Computed values

Calculations on Cu2 Ni1 Sc4 Zn1 (R-3m, No. 166) with r2SCAN yield an electrons per atom (filled shells, Zn 3d) of 9.9 and a band centre from the Fermi level (filled shells, Zn 3d) of -7.30 eV.

With r2SCAN+U, we obtain for orthorhombic BiCrO3 an electrons per atom (filled shells, Bi 6s) of 1.8, a band centre from the valence band top (filled shells, Bi 6s) of -8.87 eV, an electrons per atom (filled shells, Bi 6p) of 1.3, a band centre from the valence band top (filled shells, Bi 6p) of -4.60 eV, an electrons per atom (filled shells, Cr 3d) of 4.1 and a band centre from the valence band top (filled shells, Cr 3d) of -2.58 eV.

With r2SCAN, we obtain for Al1 Ge4 Y4 (C2/m, No. 12) an electrons per atom (filled shells, Y 4d) of 2.1, a band centre from the Fermi level (filled shells, Y 4d) of -2.03 eV, an electrons per atom (filled shells, Al 3p) of 2.1, a band centre from the Fermi level (filled shells, Al 3p) of -3.36 eV, an electrons per atom (filled shells, Ge 4s) of 1.3 and a band centre from the Fermi level (filled shells, Ge 4s) of -8.73 eV.

Calculations on Co1 La2 P3 Rh4 (P-4m2, No. 115) with r2SCAN yield an electrons per atom (filled shells, Rh 4d) of 8.3, a band centre from the Fermi level (filled shells, Rh 4d) of -3.29 eV, an electrons per atom (filled shells, P 3p) of 3.5 and a band centre from the Fermi level (filled shells, P 3p) of -4.61 eV.

Calculations on Sc8MgC5 (C2/m) with r2SCAN yield an electrons per atom (filled shells, Sc 3d) of 1.7, an electrons per atom (filled shells, C 2p) of 3.5 and a band centre from the Fermi level (filled shells, C 2p) of -2.20 eV.

Calculations on Ir1 Mo3 Ti4 (Pmmm, No. 47) with r2SCAN yield an electrons per atom (filled shells, Ti 3d) of 2.8, a band centre from the Fermi level (filled shells, Ti 3d) of -1.67 eV, an electrons per atom (filled shells, Mo 4d) of 5.5, a band centre from the Fermi level (filled shells, Mo 4d) of -1.72 eV, an electrons per atom (filled shells, Ir 5d) of 7.9 and a band centre from the Fermi level (filled shells, Ir 5d) of -3.41 eV.

With r2SCAN, we obtain for AgCdInF6 (P42nm) an electrons per atom (filled shells, Ag 4d) of 10, a band centre from the valence band top (filled shells, Ag 4d) of -0.74 eV, an electrons per atom (filled shells, Cd 4d) of 10, a band centre from the valence band top (filled shells, Cd 4d) of -7.00 eV, an electrons per atom (filled shells, In 5s) of 0.4 and a band centre from the valence band top (filled shells, In 5s) of -6.67 eV.

With r2SCAN, we obtain for Pt6 Sn1 V1 (P4/mmm, No. 123) an electrons per atom (filled shells, V 3d) of 3.7, a band centre from the Fermi level (filled shells, V 3d) of -2.51 eV, an electrons per atom (filled shells, Pt 5d) of 9.0, a band centre from the Fermi level (filled shells, Pt 5d) of -3.75 eV, an electrons per atom (filled shells, Sn 5s) of 1.4 and a band centre from the Fermi level (filled shells, Sn 5s) of -8.45 eV.

With r2SCAN, we obtain for Co1 Ga2 H10 Zr6 (P-62c, No. 190) an electrons per atom (filled shells, Ga 4p) of 2.3, a band centre from the Fermi level (filled shells, Ga 4p) of -2.36 eV, an electrons per atom (filled shells, H 1s) of 1.1 and a band centre from the Fermi level (filled shells, H 1s) of -6.55 eV.

Calculations on Au1 Ba1 La1 (I4mm, No. 107) with r2SCAN yield an electrons per atom (filled shells, Ba 5p) of 5.9, a band centre from the Fermi level (filled shells, Ba 5p) of -14.36 eV, an electrons per atom (filled shells, La 5d) of 2.4, a band centre from the Fermi level (filled shells, La 5d) of -1.63 eV, an electrons per atom (filled shells, La 4f) of 0.1 and a band centre from the Fermi level (filled shells, La 4f) of -2.08 eV.

Calculations on La2 Ni1 Pt1 (Amm2, No. 38) with r2SCAN yield an electrons per atom (filled shells, Pt 5d) of 8.9 and a band centre from the Fermi level (filled shells, Pt 5d) of -3.62 eV.

With r2SCAN, we obtain for Ir1 Mg1 Nb1 Zn1 (F-43m, No. 216) an electrons per atom (filled shells, Nb 4d) of 4.8, a band centre from the valence band top (filled shells, Nb 4d) of -2.47 eV, an electrons per atom (filled shells, Ir 5d) of 8.2, a band centre from the valence band top (filled shells, Ir 5d) of -3.12 eV, an electrons per atom (filled shells, Zn 3d) of 10 and a band centre from the valence band top (filled shells, Zn 3d) of -7.55 eV.